First-principles data

Crystal & Symmetry & Case & Method & Remark & Vertical optical emission energy, defect to valence band, charge -1 before capture [eV] \\
\hline
monoclinic HfO$_2$ & P2$_1$/c, #14 & interstitial hydrogen atom next to an interstitial nitrogen atom, total spin moment of 0 μB in the 0 charge state and 1 μB in the -1 charge state & r²SCAN & one charge is never the lowest (negative U); the host also self-traps holes; such energies were too low in their lab check & 0.39 \\